Computed values

Task: estimate the r2SCAN result for Ca39RuO40 (P4/m).
Answer: energy of formation -3.1 eV per atom

Task: estimate the r2SCAN result for HfZr3Ti5 (P-6m2).
Answer: energy of formation 0.0 eV per atom

Task: estimate the HSE06 result for ordered Mg0.5Zn0.5O (R-3m).
Answer: energy of formation -2.1 eV per atom

Task: estimate the r2SCAN result for NaHfTi2N4 (R3m).
Answer: energy of formation -1.6 eV per atom

Q: What does r2SCAN give for Co3Ge (Cmcm)?
A: The energy of formation is 0.0 eV per atom.

Q: What does r2SCAN give for Hf3Zn3N (Fd-3m)?
A: The energy of formation is -0.8 eV per atom.

Q: What does PBEsol give for Ta2W4Mo3 (P4/nmm)?
A: The energy of formation is -0.1 eV per atom.

Q: What does r²SCAN+rVV10 give for In23CmAs8Se24 (Cm)?
A: The energy of formation is -0.6 eV per atom.

Task: estimate the r2SCAN result for Zn5BeCl4 (I-4).
Answer: energy of formation -0.5 eV per atom

Task: estimate the r2SCAN result for Er3Pt4 (R-3).
Answer: energy of formation -1.4 eV per atom

Task: estimate the r²SCAN+rVV10 result for TlZr2AsTe2 (P-3m1).
Answer: energy of formation -1.0 eV per atom

Q: What does r2SCAN give for Na5SiP3 (P2_1/c)?
A: The energy of formation is -0.5 eV per atom.

Task: estimate the r²SCAN+rVV10 result for ScN (P6_3/mmc) (spin polarisation off).
Answer: energy of formation -2.2 eV per atom
In the lab, ScN (Fm-3m) shows a formation enthalpy of -285 kJ/mol (298 K).

Task: estimate the r²SCAN+rVV10 result for ZnP2 (Pna21).
Answer: energy of formation -0.3 eV per atom
Experimentally, ZnP2 (phase not stated) has a formation enthalpy of -101.7 kJ/mol (298 K).

Q: What does r²SCAN+rVV10 give for Y5Te4Se4 (C2/m)?
A: The energy of formation is -1.8 eV per atom.

Q: What does r2SCAN give for K5Ti3ON5 (C2)?
A: The energy of formation is -1.2 eV per atom.

Q: What does r2SCAN give for Cs2Sc5Th3As4Te6 (R-3m)?
A: The energy of formation is -1.5 eV per atom.

Q: What does r2SCAN give for YAu3 (Pmmn)?
A: The energy of formation is -0.8 eV per atom.

Task: estimate the r2SCAN result for Ta16Au3C8Sb3 (Imm2).
Answer: energy of formation -0.5 eV per atom

Task: estimate the r2SCAN result for ordered Mg0.4Cd0.2Zn0.4S (P2_1).
Answer: energy of formation -1.2 eV per atom

Task: estimate the r2SCAN result for sigma-phase W2Os.
Answer: energy of formation 0.0 eV per atom

Task: estimate the r2SCAN result for KAu4In6 (P-6m2).
Answer: energy of formation -0.3 eV per atom

Task: estimate the r2SCAN result for Lu2HfO4Se (R-3m).
Answer: energy of formation -3.5 eV per atom

Task: estimate the r2SCAN result for Bi3O4Cl (I23).
Answer: energy of formation -1.3 eV per atom

Task: estimate the r2SCAN result for CeY2Nb3O12 (C2/c).
Answer: energy of formation -3.4 eV per atom

Q: What does r2SCAN give for Ta6AlBi (I4/mmm)?
A: The energy of formation is -0.1 eV per atom.

Task: estimate the r²SCAN+rVV10 result for KGa2Mo2O8(AsO4) (P-1) (spin polarisation off).
Answer: energy of formation -2.0 eV per atom

Task: estimate the r2SCAN result for Co15Pt5Cu7Ge (P-3m1).
Answer: energy of formation -0.1 eV per atom

Q: What does r2SCAN give for LuMnSi2 (C2/m)?
A: The energy of formation is -0.5 eV per atom.

Q: What does PBEsol give for CaCuGa (Pnma)?
A: The energy of formation is -0.4 eV per atom.

Q: What does r2SCAN give for Co8Ga7Ge5 (P3m1)?
A: The energy of formation is -0.1 eV per atom.

Q: What does r2SCAN give for Ba4Ir3O10 (Cmce)?
A: The energy of formation is -2.0 eV per atom.